Calculated properties

HSE06 gives C on O's site in wurtzite ZnO in P63mc (charge +1, spin 3/2, about C3v symmetry, nucleus: Zn with 4 O at 1.96 to 1.99 Å, 3.81 Å from the atom with the most spin, mean of 6 alike) (remark: this charge is never the stable one; the isotropic part lacks core polarization) an isotropic part of the zinc-67 hyperfine coupling of -0.78 MHz and a ⁶⁷Zn dipolar hyperfine coupling T (A∥ = a$_{iso}$ + 2T) of 0.06 MHz.

PBEsol on HSE06 geometries gives N on O's site in InGaZnO4 in P2/m (Ga and Zn ordered in rows, charge 0, spin 1/2, on the O site with 2 Ga and 2 Zn at a mean 2.03 Å, about Cs symmetry, nucleus: Zn with 4 O at 1.95 to 1.99 Å, 2.5 Å from the atom with the most spin) (remark: the isotropic part lacks core polarization) an isotropic part of the zinc-67 hyperfine coupling of -12.8 MHz and a ⁶⁷Zn dipolar hyperfine coupling T (A∥ = a$_{iso}$ + 2T) of 3.67 MHz.